1. diamond cubic Si (Fd-3m), N on Si's site next to Pt on Si's site, charge +1: r2SCAN (remark: such values missed their lab check; one k-point can split like atoms by about 0.3 eV; the frozen core may make Si's shifts 10 to 20% too large) initial-state Si 2p BE shift vs. the perfect crystal (avg. of 3 atoms, 2.5 Å from defect center) 1.22 eV, initial-state Si 2p BE shift vs. the perfect crystal (avg. of 3 atoms, 3.1 Å from defect center) 0.71 eV, initial-state Si 2p BE shift vs. the perfect crystal (avg. of 6 atoms, 3.8 Å from defect center) 0.36 eV, initial-state Si 2p BE shift vs. the perfect crystal (avg. of 3 atoms, 4.5 Å from defect center) 0.16 eV